Task: estimate the r2SCAN+rVV10 result for monoclinic Sr11Cd6Sb12 (space group C2/m).
Answer: E_hull 0.0 meV/atom, E_coh 3.16 eV atom⁻¹, mass per unit volume 5.51 g/cm3 and formation energy with SOC -0.991 eV atom⁻¹

Q: What does r2SCAN give for triclinic ZrMn3 (space group P1)?
A: The Bader volume averaged over Zr sites is 15.7 Å³ and the Bader volume averaged over Mn sites is 16.2 Å³.